Computed values

Fe2Co2Ga (R-3m) was studied in r2SCAN meta-GGA, where its largest local moment equals 2.87 μ_B, its net magnetization equals 1.74 T, its abs(P(E<sub>F</sub>)) equals 39 % and its energy of the lowest non-ferromagnetic order relative to the ferromagnetic state equals 155 meV per magnetic atom.
Within r2SCAN+rVV10, orthorhombic Cd<sub>3</sub>Zn<sub>2</sub>TeS<sub>4</sub> (Imm2) is found to have an incompressibility of 61 GPa.